Simulation summary

formula	space group	method	result
Mg4PdGa3	Pmm2	r2SCAN	interband ε2 (3 eV) 13; interband ε2 (5 eV) 3.6
RbInHfF6	P-31c	r2SCAN shifted to the HSE06 gap	onset of direct absorption at 1 per μm 3.27 eV; theoretical onset above band gap 0.00 eV; onset of direct absorption at 10 per μm 3.45 eV; direct absorption at 589 nm 0.00 per μm; efficiency of an ideal solar cell 0.5 μm thick by direct absorption 2.4 %